Simulation summary

| crystal | case | theory | remark | Fermi contact term of the ¹H hyperfine interaction [MHz] | ¹H hyperfine interaction along the principal axis of weakest coupling [MHz] | principal value of A(¹H) with the second-largest magnitude [MHz] | principal value of A(¹H) with the largest magnitude [MHz] |
|---|---|---|---|---|---|---|---|
| amorphous InGaZnO4 of low density (5.53 g/cm³) | H atom (neighbours Zn at 1.69 Å (which has 4 O), In at 2.43 Å (4 O); nearest O at 2.27 and 2.60 Å) with the most spin in its sphere at interstitial H (charge 0; as H on metal; nearest metals Zn at 1.7 Å, In at 2.4 Å, Zn at 2.7 Å, Zn at 3.0 Å and Zn at 3.8 Å) | r²SCAN | a learned potential made the glass; the structure isn't a minimum in HSE06; this form is never the stable one in HSE06 | 829 | 827 | 830 | 832 |